First-principles data

wurtzite CdS (space group P63mc), Zr on Cd's site by HSE06 -> nearest-neighbour Zr–S distance, charge state +2 2.42 Å, zirconium displacement from the lattice site in the +2 charge state 0.04 Å, nearest-neighbour Zr–S distance, charge state +1 2.48 Å, zirconium displacement from the lattice site in the +1 charge state 0.07 Å
Zr adatom defect in free-standing monolayer MoS2 (2H phase) by HSE06 (remark: the same atoms are lower as another defect; such sites, shapes and spins missed their lab check) -> nearest-neighbour Zr–S distance in charge state -1 2.31 Å, vertical height of Zr above the outermost atomic layer of the monolayer, charge state -1 1.17 Å, Bader charge on Zr (q = -1) 1.47 e